Calculated properties

formula	space group	case	expt.	method	remark	result
Si₂H₂Cl₄	P2₁/c	at a pressure of 4 GPa	-	HISS	-	calculated band gap 6.06 eV
Ag₃ZrSe₄	Pc	-	-	HSE06	-	density of states within about 0.4 eV of the Fermi level 0.302 states/eV per atom
SiSbTe₃	P1	-	-	rev-vdW-DF2	-	density of states within about 0.4 eV of the Fermi level 0.402 states/eV per atom; energy relative to the Cm order with 33% unlike pairs -1.006 meV/atom
Zr₂Ag₂Mg₃Sn	Fmmm	-	-	HSE06	-	volume 20.5 Å³/atom
Ca3YPt4	I4/mmm	-	-	r2SCAN+D3(BJ)	-	density of states within about 0.2 eV of the Fermi level 0.298 states/eV per atom
Sr₃Pb₂O₇	Cmcm	-	-	PBEsol	-	volume 15.5 Å³/atom
L12 PtNi3	Pm-3m	-1.5% uniaxial strain along [110]	-	PBEsol	-	density 13.30 g/cm³; mean distance to the nearest neighbour 2.507 Å; shortest distance from Ni to its first shell of neighbours 2.507 Å; longest distance from Ni to its first shell of neighbours 2.547 Å; mean transverse strain 0.440 %
Sc2GaSb	Cmcm	-	-	MACE-MPA-0 (machine-learned potential)	-	shear modulus (Hill average) 37.72 GPa; Young's modulus (Hill average) 93.89 GPa; Poisson's ratio (Hill average) 0.245; longitudinal speed of sound in a polycrystal 4.695 km/s; transverse speed of sound in a polycrystal 2.729 km/s; elastic Debye temperature 316.7 K
AuS₂Cl	C222₁	uniaxial strain ε = +1% along [100]	-	r2SCAN+D3(BJ)	doubtful: two programs disagree under rev-vdW-DF2	hole mass (harmonic mean over directions) 0.815 m_e
BaYCo4P4	P4/mmm	at 3 GPa	-	MACE-MPA-0 (machine-learned potential)	-	shear modulus (Hill average) 55.46 GPa; Young's modulus (Hill average) 141.9 GPa; elastic constant C11 217.8 GPa; elastic constant C12 61.48 GPa; elastic constant C13 79.91 GPa; elastic constant C33 119.3 GPa
Co4PdPt3	P-6m2	-	-	MACE-MPA-0 (machine-learned potential)	-	elastic constant C44 75.24 GPa; Poisson's ratio (Hill average) 0.315; longitudinal speed of sound in a polycrystal 4.835 km/s; transverse speed of sound in a polycrystal 2.514 km/s; elastic Debye temperature 350.5 K
AlGa3P2As2	Cm	at 3 GPa	-	LDA	doubtful: the result may owe much to the strain of another method's geometry	calculated smallest direct gap 1.304 eV
Mn₈Sn	I4/mmm	-	-	PBEsol	without LO-TO splitting	highest zone-center phonon frequency 330 cm-1
Ge₃S₂Te₄	P3m1	-	-	r2SCAN+rVV10	-	volume 25.4 Å³/atom
NiAs-type BaO	P63/mmc	-	BaO (Fm-3m): refractive index = 1.98 (at 589 nm, made by fusion)	G0W0+BSE	-	reflectance at 589 nm 14.23 %; refractive index at 589 nm 2.211
MgZrTe₂	P6₃/mmc	at a pressure of 2 GPa	-	r2SCAN	-	volume 24.6 Å³/atom
BTe	Fmm2	+1.12% shear strain between [010] and [100]	-	LDA	-	mean electron effective mass 0.37 m_e
NaHSe	P4mm	-	-	optB88-vdW	-	volume 25.1 Å³/atom
Au₂Se	Cmcm	-	-	PBEsol	-	density 11.82 g/cm³; mean distance to the nearest neighbour 2.525 Å; lattice constant a 4.431 Å; lattice constant b 8.195 Å; lattice constant c 7.316 Å; mean distance from the Au site to its first shell of neighbours 2.714 Å
C₂H₄N₂Se₂	P2₁/c	-	-	HSE06+D3	-	mean electron effective mass 1.05 m_e
CrCo₂Ge	P4/mmm	at a pressure of 6 GPa	-	MS-B86bl	-	net magnetic moment 1.00 μB/atom
Au3Ga	R3	-	-	SCAN+rVV10	doubtful: it includes the strain energy of another functional's geometry	energy relative to the Immm structure 17.44 meV/atom
Sr2PdLiAs2	P-6m2	-	-	PET-MAD-S 1.6 (machine-learned potential)	-	shear modulus (Hill average) 28.15 GPa; Young's modulus (Hill average) 72.07 GPa; elastic constant C11 102.0 GPa; elastic constant C12 49.83 GPa; elastic constant C13 31.62 GPa; elastic constant C33 74.18 GPa
MnRu₂Co	I4/mmm	cell parameters taken from MnFe₂Co	-	r2SCAN	-	net magnetic moment 0.30 μB/atom